{"compound": "wurtzite BeO", "space_group": "P63mc", "system": "B on Be's site next to F on O's site, charge 0, atom: B with 3 O at 1.45 to 1.62 Å and 2 Be at 1.88 to 1.97 Å, part of the defect", "method": "HSE06 ΔSCF on r²SCAN geometries", "remark": "such values missed their lab check, which had only other elements", "B 1s BE shift referenced to the boron-on-beryllium defect with charge +1 [eV]": -4.24}
{"compound": "glassy Hf2Si2O5N2", "system": "reaction Hf-N + H2 → Hf-H + H-N of one molecule with one Hf-N bond, a single typical 2.46 Å bond between the attacked Hf (bound to 5 O, 3 N) and the leaving N (bound to 1 Si, 3 Hf, angles to the bond 94°, 94°, 127°)", "method": "rev-vdW-DF2 on r²SCAN+rVV10 geometries", "remark": "the same calculation in r2SCAN+rVV10 missed its lab check on reaction energies; a learned potential made the glass; other bonds change too; the search is unsure in glasses with a metal", "ΔEr with respect to the isolated gas molecule and the empty glass host (exothermic if < 0) [eV]": 1.30}
{"compound": "HfZrO4", "space_group": "Pc", "system": "C on O's site next to interstitial H, on the O site with 2 Hf + 2 Zr neighbours at a mean 2.19 Å, net spin 1 μB at charge 0 and 0 μB at charge -1, in a metastable form at charge 0", "method": "HISS", "remark": "one charge is never the lowest (negative U); such values missed their lab check", "Eem for electron capture at q = 0 (vertical, if radiative) [eV]": 2.20, "vertical photoionisation energy for electron release from charge state -1 [eV]": 4.48}
{"compound": "(100)-oriented aluminum with 18.9 × 10¹⁴ chlorine atoms/cm² added to its bare surface", "system": "recoil ejection of AlCl2 from the surface, 2.353 eV recoil of AlCl2 as a whole along the outward surface normal, 2 Al-Cl bonds to the surface, Al 1.30 Å below the highest atom, 1.27 nm² cell, 0 K, single trajectory, departing fragment = kicked atoms plus any ligands still attached, minus any atoms that broke away", "method": "r²SCAN molecular dynamics", "remark": "may be off, as the trajectory didn't conserve energy well", "kinetic energy of the leaving fragment in the normal direction, t = 845.45 fs [eV]": 0.08, "kinetic energy of the leaving fragment in the normal direction, t = 977.91 fs [eV]": 0.05}
{"compound": "Cl on O's site in amorphous In-Ga-Zn oxide (In:Ga:Zn = 1:4:1)", "system": "at an O site originally bonded to Ga at 1.85 Å, Ga at 1.90 Å, Ga at 2.13 Å, Zn at 2.20 Å, Fermi level at the conduction band minimum, against ½Cl2 and ½O2", "method": "DFT (r2SCAN)", "remark": "a learned potential made the glass; not checked against measurements; one site in one model; in a larger cell the conduction band may take its electrons", "charged-state formation energy (q = -1) [eV]": 3.42}
{"compound": "zircon-type ZrSiO4", "system": "Li on the Zr site (LiZr)", "method": "hybrid DFT (HSE06)", "nearest-neighbor Li-O distance (charge state +1) [Å]": 1.80, "off-center displacement of Li (charge state +1) [Å]": 0.79, "nearest-neighbor Li-O distance (charge state -1) [Å]": 1.97, "off-center displacement of Li (charge state -1) [Å]": 0.40, "nearest-neighbor Li-O distance (charge state -3) [Å]": 2.16, "off-center displacement of Li (charge state -3) [Å]": 0.03}
{"compound": "cubic diamond (C)", "system": "substitutional Re (ReC), charge 0, spin 1/2, about D2d symmetry, nucleus: C with 4 C at 1.51 to 1.56 Å, 2.58 Å from the atom with the most spin, mean of 4 alike", "method": "PBEsol on HSE06 geometries", "isotropic HFCC for ¹³C [MHz]": 46.7, "dipolar part of the ¹³C hyperfine interaction, (A∥ − A_iso)/2 [MHz]": 3.10, "spin-up minus spin-down electron count in the atom's Voronoi cell [electrons]": 0.027}
{"compound": "a free-standing (-111) film of 6 cation layers cut from monoclinic (P21/c) ZrO2", "system": "with 2 H2O taken up on each face, doped with 2 Al for Zr and 1 O vacancy per 44 Å² cell, dopants in the second cation layer", "method": "PBEsol on r²SCAN+rVV10 geometries", "remark": "not checked against measurements; sensitive to the arrangement of H", "doping-induced change in the vacuum level difference (dopant-side surface minus opposite surface) [eV]": -0.31}
{"compound": "IrF6 adsorbed on Ir(211) precovered with 3.7 Si per nm²", "system": "1.09 nm² cell", "method": "RPBE//rev-vdW-DF2", "remark": "the same calculation in rev-vdW-DF2 missed its lab check on clean surfaces; it may split as it lands", "chemisorption or physisorption energy (negative if bound) [eV]": -2.77}
{"compound": "a-InGaO (In:Ga = 1:5)", "system": "O atom (bonded to 1 In and 2 Ga; 2.07 Å from the defect) at an O vacancy (charge +2; the missing O was bonded to 4 Ga; nearest metals Ga at 2.1 Å, Ga at 2.3 Å, Ga at 2.4 Å, Ga at 2.7 Å and Ga at 3.1 Å)", "method": "HSE06 on r²SCAN geometries", "remark": "such values missed their lab check; a learned potential made the glass; includes a lasting rearrangement of the glass", "¹⁷O quadrupolar coupling constant C_Q [MHz]": 5.57}
{"compound": "SiGe:Zn (F-43m, N_Zn = 7.3×10²⁰ cm⁻³, 3.12% of Si sites)", "system": "chemically ordered alloy, periodic neutral impurities, r2SCAN lattice of the undoped host, spin-orbit coupling neglected", "method": "DFT (r2SCAN)", "remark": "not checked against measurements; the band is ill-defined at some k-points; the mass is rough, as the band is strongly mixed", "relative band velocity at EF (doped/undoped, with the dopant-array band-folding correction)": 0.95}
{"compound": "wurtzite Al0.67Sc0.33N co-doped with Hf on 8.33% of cation sites and C on 8.33% of anion sites", "system": "stress-free, one Al28Sc16Hf4C4N44 SQS, homogeneous ferroelectric reversal along the path through the layered-hexagonal nonpolar reference", "method": "DFT-PBEsol", "remark": "not checked against measurements", "energy barrier for polarization reversal [meV per formula unit]": 40.3, "ΔE between final and initial polarization states, E_final − E_initial, with dopants kept on their original sites [meV per formula unit]": 13.5, "spontaneous polarisation along c, taken as half the switched charge [μC/cm²]": 87.2}
{"compound": "m-HfO2", "system": "F-Ca pair (F(i)–Ca(Hf)), M_tot = 0 μ_B at q = -1, M_tot = 1 μ_B at q = -2", "method": "DD-r²SCAN", "remark": "the same atoms are lower as another defect; a lower electronic state was found; it has rearranged away from the named sites; one charge is never the lowest (negative U); from an extrapolated curve; such values missed their lab check", "Franck–Condon energy EFC in final charge state -2, from the ground-state geometry of initial charge state -1 [eV]": 4.39, "SHR in charge state -2, from the geometry of charge state -1": 120}
{"compound": "metathesis reaction ScH2Cl + BH3 → ScH3 + BH2Cl in the gas phase", "method": "r²SCAN-D4//ωB97X-D3(BJ)", "remark": "not checked against measurements", "ΔrH(298 K) [kJ/mol]": 135.1}
{"compound": "(100)-oriented Si0.5Ge0.5 with a 2×1 surface whose dimer atoms each carry one H", "system": "etch step (*Si)SiH3 → *SiH + SiH2(g) (SiH2 leaving; once the site has reacted with 2 H2), at the Si initially bonded to H at 1.48, 1.48 and 1.49 Å and to Si at 2.35 Å, breaking its 1.48 Å and 2.35 Å bonds, 1.22 nm² cell", "method": "r²SCAN+rVV10", "remark": "this method missed its lab check on barriers; one random arrangement of the alloy; the products lie above the transition state; the saddle covers only part of the step", "activation energy [eV]": 1.70, "overall activation energy (maximum energy rise from any state to any later state, desorption included) [eV]": 2.77}
{"compound": "cyclo-C(CHO)CHCHCHCH_ads at the Rh(100) surface", "method": "optB88-vdW//rev-vdW-DF2", "remark": "the same calculation in rev-vdW-DF2 missed its lab check", "ΔEf (vs. H2O(g), CH4(g), H2(g)) [eV]": 4.70}
{"compound": "BP (F-43m) with Se on 1.56% of the P sites (6.7×10²⁰ cm⁻³)", "system": "periodic array of neutral dopants, at the undoped r2SCAN lattice, no spin-orbit coupling", "method": "LAK on r²SCAN geometries", "remark": "not checked against measurements", "ΔE_VBM (doped minus undoped, host cores aligned) [eV]": -0.035, "unfolded spectral weight of the valence band maximum [%]": 99, "Se share of the VB edge [%]": 0.6, "doping-induced conduction band edge shift (aligned at the host cores) [eV]": -0.058, "retained spectral weight at the conduction band minimum (CBM) [%]": 98, "selenium character of the conduction band edge [%]": 2.4}
{"compound": "InAlP2", "space_group": "P-4m2", "system": "interstitial Cr", "method": "DD-RSH-CAM", "remark": "a lower state may be missing; this method missed its lab check on levels", "no-phonon line energy for electron trapping by the defect in charge state +2 [eV]": 1.99, "lattice relaxation energy for electron capture by the +2 charge state [eV]": 0.18, "⟨ħω⟩ (e⁻ capture, initial q = +2) [meV]": 38, "lower bound on the HR factor for electron capture at charge +2": 4.8, "classical electron capture barrier for charge state +2 [eV]": 4.49, "emission peak energy for radiative electron capture in charge state +2 [eV]": 1.81}
{"compound": "uncovered (111) face of nickel", "system": "Cl atom (in ClMoO2; bonded to Mo) of the adsorbed product of the step MoO2Cl2 → MoO2Cl* + Cl*, surface coverage 1.20 nm⁻²", "method": "RPBE ΔSCF on r²SCAN+rVV10 geometries", "remark": "its lab check passed, but had no case like this; the product may have lower forms", "Cl 2p3/2 core-level binding energy (CLBE, Fermi-level reference, aligned to one measured peak) [eV]": 198.46}
{"compound": "aluminum nitride (AlN)", "system": "Os on the Al site (OsAl), charge +2, spin 1/2, about Cs symmetry, nucleus: Os with 4 N at 1.87 to 2.01 Å, part of the defect and with the most spin", "method": "hybrid DFT (HSE06)", "spin-up minus spin-down electron count in the atom's Voronoi cell [electrons]": 0.660, "s-orbital spin population in the atom's PAW sphere [electrons]": 0.041, "PAW-sphere p spin population of the atom [electrons]": 0.003, "d contribution to the site's PAW-sphere spin magnetisation [electrons]": 0.654, "f-orbital spin population in the atom's PAW sphere [electrons]": -0.004}
{"compound": "a-InZnO (In:Zn = 1:2)", "system": "O atom (neighbours Zn at 1.95 Å (which has 4 O), Zn at 1.98 Å (4 O), In at 2.09 Å (5 O), In at 2.21 Å (5 O)), undefected host, quenched structure no. 3, broadening width 1 eV, energies corrected to reproduce the experimental peak in ZnO", "method": "LAK with a full core hole on r²SCAN geometries", "remark": "such values missed their lab check; a learned potential made the glass", "photon energy at which the O K-edge absorption cross section first reaches 0.25 Mb [eV]": 531.77, "O K-edge XAS intensity-weighted average energy (IWAE, 528–548 eV) [eV]": 538.69, "1st peak energy in O K-XANES (of 4 peaks) [eV]": 533.2, "energy of the 2nd of 4 maxima in the oxygen K-edge X-ray absorption spectrum [eV]": 535.9, "energy position of peak 3 of 4 in the O K-edge absorption spectrum [eV]": 537.6, "energy position of peak 4 of 4 in the O K-edge X-ray absorption near-edge structure [eV]": 545.9}
{"compound": "WC", "space_group": "P-6m2", "system": "Ta on W's site, rich limits set by the pure elements or spontaneous vacancies, ignoring other compounds", "method": "DFT (r2SCAN)", "remark": "not checked against measurements", "dissolution energy of Ta from bulk Ta (W-rich) [eV]": -0.20, "dissolution energy of Ta from bulk Ta (C-rich) [eV]": -0.66}
{"compound": "a-InZnO (In:Zn = 1:1)", "system": "O atom (bonded to 2 In and 2 Zn at 1.93 to 2.27 Å), undefected host, quenched structure no. 7", "method": "DFT (r2SCAN)", "remark": "such values missed their lab check; a learned potential made the glass", "¹⁷O quadrupolar coupling constant C_Q [MHz]": 2.60, "asymmetry parameter η of the electric field gradient tensor": 0.76}
{"compound": "non-crystalline InGaZnO4", "system": "Ga atom (neighbours O at 1.77, 1.83 and 1.88 Å; nearest metal In at 2.85 Å; 2.5 Å from the defect) at an O vacancy holding one H (charge 0; as H on metal; the missing O was bonded to 1 In, 1 Ga and 2 Zn; nearest metals Zn at 2.0 Å, Zn at 2.0 Å, Ga at 2.5 Å, In at 2.6 Å and Ga at 3.3 Å)", "method": "LAK on r²SCAN geometries", "remark": "a learned potential made the glass; this form is never the stable one in HSE06", "s-orbital spin population in the atom's PAW sphere [electrons]": 0.022, "atomic p spin population (PAW sphere) [electrons]": 0.047, "net spin of d character in the atom's projector augmented-wave sphere [electrons]": 0.018}
{"compound": "4H-SiC", "system": "Si-Sc pair (SiC–ScSi), 4H polytype, charge 0, spin 1/2, on the quasi-cubic site of C and the quasi-cubic site of Si, about C3v symmetry, nucleus: Sc with 4 C at 2.07 to 2.28 Å and 4 Si at 2.53 to 2.63 Å, part of the defect, 2.53 Å from the atom with the most spin", "method": "hybrid DFT (HSE06)", "spin-up minus spin-down electron count in the atom's Voronoi cell [electrons]": 0.169, "s-orbital spin population in the atom's PAW sphere [electrons]": 0.004, "PAW-sphere p spin population of the atom [electrons]": 0.026, "d contribution to the site's PAW-sphere spin magnetisation [electrons]": 0.128}
{"compound": "SiO2 (amorphous, ordinary density, from bond switching)", "system": "one Cl2 molecule, at one cell's bottleneck, in a ring of 7 Si and 7 O atoms, centred 1.94 Å from the nearest atom of the undisturbed glass, closest contact Cl to O 2.66 Å", "method": "transition-state theory on r²SCAN+rVV10", "remark": "not checked against measurements; the glass is a bond-switching model; may hold only below about 10^4 Pa; uncertain by an order of magnitude or more; a real film may be far more permeable", "log10(P in mol/m/s/Pa) for the given cell, dilute-gas regime, 25 °C": -46.7}
{"compound": "zirconium boride (ZrB2)", "space_group": "P6/mmm", "system": "Au interstitial migration", "method": "RPBE on r²SCAN geometries", "remark": "not checked against measurements", "energy cost of the true interstitial over the most stable form, where it replaces a host atom on its site [eV]": 4.43}
{"compound": "TS2 structure on the Sn–O cleavage pathway of Sn(OH)3-OSn(OH)3 (a molecular model of SnO2) reacting with H3PO4 in water", "system": "3 further explicit waters, etchant at 1 mol/L, a path on which the metal first binds the new group; at this point: Sn-O breaks", "method": "B3LYP-D4/C-PCM", "distance between the central Sn and the leaving O [Å]": 3.432, "imag. freq. (abs. value) [1/cm]": 69}
{"compound": "a-InGaZnO (In:Ga:Zn = 1:1:2)", "system": "O atom (bonded to 1 In, 1 Ga and 1 Zn at 1.80 to 2.25 Å), undefected host, quenched structure no. 7", "method": "HSE06 on r²SCAN geometries", "remark": "such values missed their lab check; a learned potential made the glass", "¹⁷O quadrupolar coupling constant C_Q [MHz]": 5.11}
{"compound": "non-crystalline In2O3", "system": "O atom (bonded to 3 In at 2.04 to 2.13 Å), undefected host, quenched structure no. 7", "method": "HSE06 on r²SCAN geometries", "remark": "such values missed their lab check; a learned potential made the glass", "¹⁷O quadrupolar coupling constant C_Q [MHz]": 5.36}
{"compound": "a-InZnO (In:Zn = 1:5)", "system": "H on metal at an O vacancy holding one H (charge +1)", "method": "DFT (r2SCAN)", "remark": "such values missed their lab check, which had only other elements; a learned potential made the glass; some sites include a lasting rearrangement of the glass", "²H quadrupole coupling constant magnitude C_Q averaged over the 3 sites where the ²H bonds to 3 Zn [MHz]": 0.039}
{"compound": "MeOH adsorbed on fluorinated MgO(111), with 13.1 bridging F per nm²", "system": "molecularly adsorbed at 1.09 per nm²", "method": "rev-vdW-DF2//r²SCAN+rVV10", "remark": "not checked against measurements", "E_slab+ads − E_slab − E_ads,free [eV]": -0.16}